First-principles data

At the r2SCAN+U level, tetragonal CuMg$_{6}$ZnO$_{8}$ (P4/mmm) shows a Cu 3d PDOS at E$_{F}$ (states/eV/Cu atom) of 0.39, a Zn 3d PDOS at E$_{F}$ (states/eV/Zn atom) of 0.002 and an O 2p PDOS at E$_{F}$ (states/eV/O atom) of 0.028.

According to DFT (r2SCAN), rhombohedral Li$_{8}$Pb$_{3}$ (R$\bar{3}$m) has a Pb 6s PDOS at E$_{F}$ (states/eV/Pb atom) of 0.015 and a Pb 6p PDOS at E$_{F}$ (states/eV/Pb atom) of 0.58.

According to DFT (r2SCAN), rhombohedral Na$_{6}$IrO$_{6}$ (R$\bar{3}$) has a NN Ir–O separation of 1.96 Å and a NN Na–O separation of 2.25 Å.

At the DFT (r2SCAN) level, orthorhombic YAuSnS$_{3}$ (Pnma) shows a NN Au–S separation of 2.33 Å, a NN Sn–S separation of 2.70 Å and a NN Y–S separation of 2.71 Å.

At the DFT (r2SCAN) level, IrGaAl4 (I41/amd) shows a spectral position of the reflectivity minimum of 580 nm and a minimum reflectance of the dip of 38 %.

At the DFT (r2SCAN) level, cubic Y$_{3}$Ru$_{4}$Ga$_{4}$ (I$\bar{4}$3m) shows a Drude plasma energy ħΩ_p of 2.47 eV, a r.m.s. Fermi speed of 2.58 ×10⁵ m/s and a bulk resistivity × electron mean free path of 21.7 ×10⁻¹⁶ Ω m².

At the r2SCAN+rVV10 shifted to the HSE06 gap level, RbYTe4 (P4/nbm) shows a calculated absorption edge offset above E$_{g}$ of 1.26 eV, a direct-transition absorption onset at α = 10 × 10⁴ cm⁻¹ of 2.02 eV, an α$_{direct}$ at λ = 589 nm of 12 per μm and a maximum theoretical PV efficiency for a 0.5-micrometer-thick absorber (direct absorption only) of 5.7 %.

At the r2SCAN+U level, rhombohedral NaMn$_{3}$(CO$_{3}$)$_{4}$ (R32) shows a volume per atom of 10.7 Å^3/atom.